crystal & space group & case & method & mean N–W distance (defect N to 3 W neighbours) [Å] \\
\hline
tungstenite (tungsten disulphide) & P6$_3$/mmc & Cl$_{S}$-N$_{S}$ complex, 2H, expt. lattice, q = 0, defect point group C_3v & PBEsol & 1.997 \\